DFT results

Q: What does optB86b-vdW give for cubic Cl1 Li3 O1 (Pm-3m, cubic)?
A: The magnetic moment is 0.00 μB per atom.